SnRuU in P-62m, No. 189 by DFT (r2SCAN) -> magnetization M 0.00 μB per atom
Zn2Rh4FeTi in P4/mmm, No. 123 by DFT (r2SCAN) -> magnetization M 0.54 μB per atom
FeMg2Sc2 in I4/mmm, No. 139 by DFT (r2SCAN) -> magnetization M 0.00 μB per atom
Mn2CsSbCl8 in R32, No. 155 by r2SCAN+U+rVV10 -> magnetization M 0.00 μB per atom
V8NbTi3 in R3m, No. 160 by DFT (r2SCAN) -> magnetization M 0.27 μB per atom
NiMg4O5 in C2/m, No. 12 by r2SCAN+U -> magnetization M 0.20 μB per atom
Hg3PaSe2F6 in C2/m by r2SCAN+rVV10 -> magnetization M 0.00 μB per atom
Pt8RhV2 in C2/m, No. 12 by DFT (r2SCAN) -> magnetization M 0.15 μB per atom
NpY3Na3Se8 in R-3m, No. 166 by r2SCAN+rVV10 -> magnetization M 0.00 μB per atom
NaAgMoBr6 in P-31c by r2SCAN+U+rVV10 -> magnetization M 0.22 μB per atom
In3TiZr2 in Cmmm, No. 65 by DFT (r2SCAN) -> magnetization M 0.00 μB per atom
ZrCu2TlCl8 in P-1, No. 2 by r2SCAN+rVV10 -> magnetization M 0.00 μB per atom
Cr5Ir6Si in Immm by DFT (r2SCAN) -> magnetization M 0.00 μB per atom
NpRhO4 in I41md, No. 109 by r2SCAN+U -> magnetization M 0.33 μB per atom
Ni3Fe3P2 in C2, No. 5 by DFT (r2SCAN) -> magnetization M 0.00 μB per atom
Cs5HgBi2 in C2/c by r2SCAN+rVV10 -> magnetization M 0.00 μB per atom
Ni3TaS4 in P-43m, No. 215 by DFT (r2SCAN) -> magnetization M 0.38 μB per atom
A15 PdTi3 by DFT (r2SCAN) -> magnetization M 0.13 μB per atom
C6H8CuN6O8 in P21/c by r2SCAN+rVV10 -> magnetization M 0.03 μB per atom
hexagonal V5Si3 by DFT (r2SCAN) -> magnetization M 0.24 μB per atom
Co3Nb3N in Fd-3m, No. 227 by DFT (r2SCAN) -> magnetization M 0.69 μB per atom
CuCo3Sn2S8 in Imm2 by DFT (r2SCAN) -> magnetization M 0.14 μB per atom
Al2Ca8Si in Immm, No. 71 by DFT (r2SCAN) -> magnetization M 0.13 μB per atom
Sn3Ir2Ti3 in P-62m, No. 189 by DFT (r2SCAN) -> magnetization M 0.05 μB per atom
SnGaY4 in C2/c, No. 15 by DFT (r2SCAN) -> magnetization M 0.31 μB per atom
Pt8NiMn2 in C2/m, No. 12 by DFT (r2SCAN) -> magnetization M 0.14 μB per atom
RuPbTlCl6 in P-31c, No. 163 by r2SCAN+rVV10 -> magnetization M 0.11 μB per atom
Na3AmTa4O12 in Amm2 by DFT (r2SCAN) -> magnetization M 0.34 μB per atom
PaLiNaS3 in P21/m, No. 11 by DFT (r2SCAN) -> magnetization M 0.00 μB per atom
CuFrCl4 in C2/c, No. 15 by r2SCAN+rVV10 -> magnetization M 0.00 μB per atom
AgNpSb2 in P4/nmm, No. 129 by DFT (r2SCAN) -> magnetization M 0.00 μB per atom
V2FeO6 in C2/m, No. 12 by r2SCAN+U -> magnetization M 0.00 μB per atom